DFT results

compound, symmetry, system, theory, result
La3BiS6, R-3, at 600 K, r2SCAN+rVV10, frequency below which heat is carried in 100 nm grains (50%) 34 cm-1; frequency below which heat is carried in 100 nm grains (90%) 102 cm-1
Mg2Sn2AsP3, C2, at 600 K, r2SCAN+rVV10, lattice thermal conductivity within one 100 nm grain (a) 3.5 W/(m K); lattice thermal conductivity within one 100 nm grain (b) 3.1 W/(m K); lattice thermal conductivity within one 100 nm grain (c) 3.2 W/(m K)